Simulation summary

Ga3V4Nb in P4/mmm, double counting: fixed, bands: r2scan, kelvin: 600 by r²SCAN+DMFT at 600 K with a fixed double counting, paramagnetic -> paramagnet's gap by DMFT 0.0 eV, paramagnet's largest lasting local moment along one axis by DMFT 0.55 μB, largest instantaneous local moment along one axis by DMFT 1.97 μB
VNbS4 in Pmma by r²SCAN+rVV10 -> volume 19 Å³ per atom
AlTi2Ho in Cmmm by r2SCAN (remark: 4f moments left out; the magnetic order is undecided) -> net moment 0.1 μB per atom
ZnRu3MgY in R3m by r2SCAN (remark: the magnetic order is undecided) -> net moment 0.3 μB per atom
Bi4Ni3Th3 in R3m by HSE06 -> theoretical band gap 0.0 eV
TiScO3 in R-3 by r²SCAN+U -> largest atomic moment 0.67 μB, magnetisation 0.00 T, lead of parallel spins over the best other order -1 meV per magnetic atom
IrAu2Pt2O5 in P2/m by r2SCAN -> energy of formation -0.5 eV per atom
V2Ru3LaO14 in C2 by r²SCAN+U (remark: the magnetic order is undecided) -> net moment 0.0 μB per atom
(10-13) Ni3Sc2Si surface in P6_3/mmc, no spin by r2SCAN -> surface energy 2.0 J/m²
Fe2O(SO4)2·8H2O in P-1 by r²SCAN+U+rVV10 -> volume 10 Å³ per atom
Bi2Ti in I4/mcm by r²SCAN+rVV10 -> shear modulus 42.1 GPa, Young's modulus 107 GPa
ZrY2LiON3 in R3m by r²SCAN+rVV10 -> energy of formation -2.2 eV per atom
Mn5GeB2 in I4/mcm by r2SCAN -> largest atomic moment 2.65 μB, magnetisation 1.44 T, size of the spin polarisation at Fermi level 25 %, lead of parallel spins over the best other order 39 meV per magnetic atom
Mg2CoO4 in Imma by r²SCAN+U -> largest atomic moment 0.99 μB, magnetisation 0.00 T, lead of parallel spins over the best other order -6 meV per magnetic atom
MgO in F-43m by r2SCAN -> net moment 0.0 μB per atom
Mg3MoN4 in P-1, (121) surface by r2SCAN -> surface energy 1.1 J/m²
NbTa4Ti5Cu5O25 in Pnma by r2SCAN -> bulk modulus 152 GPa
TlFeO2 in Ima2 by r²SCAN+U -> net moment 0.0 μB per atom
In12P10S3 in R3 by HSE06 -> theoretical band gap 1.6 eV
Mn3Zr2Hf2 in P6/mmm by r2SCAN -> volume 19 Å³ per atom
Fe3Nb3C in Fd-3m, temperature: 300 by r2SCAN (remark: without scattering by electrons or spins; metallic, and in good metals electrons carry most of the heat; the lattice part leaves out scattering by electrons, so may be too high) -> lattice thermal conductivity in its best direction at 300 K by the Boltzmann equation in r2SCAN 16.70 W/(m K), mean lattice thermal conductivity with one isotope of each element at 300 K by the Boltzmann equation in r2SCAN 17.17 W/(m K), lattice thermal conductivity along a at 300 K by the Boltzmann equation in r2SCAN 16.70 W/(m K), lattice thermal conductivity along b at 300 K by the Boltzmann equation in r2SCAN 16.70 W/(m K), lattice thermal conductivity along c at 300 K by the Boltzmann equation in r2SCAN 16.70 W/(m K)
MnFe2O4 in R-3m by derived from the RPA on the spins' coupling (on r²SCAN+U's orbitals) -> lead of the best antiparallel order over parallel spins by the RPA 315 meV per magnetic atom
IrAu2O3 in P2 by r2SCAN -> energy of formation -0.5 eV per atom
PtSO4 in P42/m, start: HSE06 by GW (G0W0 from HSE06) -> theoretical band gap 6.0 eV